ordered Cd0.25Zn0.75Se [#160], +2.4% (11-20) biaxial strain by DFT (r2SCAN) (remark: without LO-TO splitting) → highest Γ-point phonon frequency 225 cm-1
As3Ba2Fe2PRh2 [#5] by MACE-MPA-0 (machine-learned potential) (remark: without LO-TO splitting) → highest Γ-point phonon frequency 326 cm-1
LiCuGa2Se2S2 [C2], +2.4% biaxial strain in the (010) plane, other dimensions held by PET-OMat-S+D3(BJ) (machine-learned potential) (remark: without LO-TO splitting) → highest Γ-point phonon frequency 377 cm-1
AlCa3N3 [#123], -1% uniaxial deformation along [001] by DFT-PBEsol (remark: without LO-TO splitting) → highest Γ-point phonon frequency 957 cm-1
CuRhScSi2 [#119] by PET-OMat-S (machine-learned potential) (remark: without LO-TO splitting) → highest Γ-point phonon frequency 481 cm-1
Cs4GeS6Si [#8] by DFT (r2SCAN) (remark: without LO-TO splitting) → highest Γ-point phonon frequency 580 cm-1
BaZnO2 [P3121], -2% uniaxial strain along [1-100] by DFT-PBEsol (remark: without LO-TO splitting) → highest Γ-point phonon frequency 627 cm-1
Ag2ZnPbS4 [I-4], -1.5% biaxial strain in the (001) plane by SOGGA (remark: doubtful: differences from other cells or methods may come from unequal k-meshes, smearings or other settings; without LO-TO splitting) → highest Γ-point phonon frequency 303 cm-1
MgSb2C2 [P-3m1] by DFT-PBEsol (remark: doubtful: it relaxed to a cell whose proportions differ from the given one's by over 8%; without LO-TO splitting) → highest Γ-point phonon frequency 587 cm-1
S4SeSn [#10], under 4 GPa pressure by r2SCAN+rVV10 (remark: without LO-TO splitting) → highest Γ-point phonon frequency 360 cm-1
Heusler TiCo2Al [Fm-3m], +1.2% biaxial strain in the (001) plane by EAM (force field) (remark: without LO-TO splitting) → highest Γ-point phonon frequency 282 cm-1
PtRh3Sr2 [#166] by MACE-MPA-0 (machine-learned potential) (remark: without LO-TO splitting) → highest Γ-point phonon frequency 205 cm-1
AlAs2In3Sb2 [#156], +2% strain along the [0001] axis, no transverse cell relaxation by PET-OMAD-S (machine-learned potential) (remark: without LO-TO splitting) → highest Γ-point phonon frequency 323 cm-1
Cd5S3Se2 [I-4m2], -1% uniaxial strain along [001] by SevenNet-l3i5 (machine-learned potential) (remark: without LO-TO splitting) → highest Γ-point phonon frequency 257 cm-1
AlTi2 [#194] by rev-vdW-DF2 (remark: without LO-TO splitting) → highest Γ-point phonon frequency 355 cm-1
RuPt [P4/mmm], +5.4% shear strain between [100] and [001] by DFT (LDA) (remark: without LO-TO splitting) → highest Γ-point phonon frequency 233 cm-1
Br2NbTe2 [#2], same cell size and shape as NbSe2Br2 by rVV10 (remark: without LO-TO splitting) → highest Γ-point phonon frequency 262 cm-1
SnTaNbO6 [Cm], +1% biaxial strain in the (001) plane by DFT (r2SCAN) (remark: without LO-TO splitting) → highest Γ-point phonon frequency 844 cm-1
Ga3BP3Sb [Amm2], on the lattice of Al3BP3Sb by hybrid DFT (HSE06) (remark: without LO-TO splitting) → highest Γ-point phonon frequency 616 cm-1
ordered ZnS0.25Te0.75 [#25] by DFT (r2SCAN) (remark: without LO-TO splitting) → highest Γ-point phonon frequency 284 cm-1
As2Cd2Ge2P2PbSn [#1], -0.8% (100) biaxial strain by DFT-PBEsol (remark: without LO-TO splitting) → highest Γ-point phonon frequency 315 cm-1
moncheite (PtTe2), -1% uniaxial deformation along [11-20] by hybrid DFT (HSE06) (remark: without LO-TO splitting) → highest Γ-point phonon frequency 178 cm-1
InS2Sc [#194], -3% (0001) biaxial strain by PBEsol+D3(BJ)-ATM (remark: without LO-TO splitting) → highest Γ-point phonon frequency 395 cm-1
AlCo7 [#225], -0.75% uniaxial deformation along [001] by MEAM (force field) (remark: without LO-TO splitting) → highest Γ-point phonon frequency 315 cm-1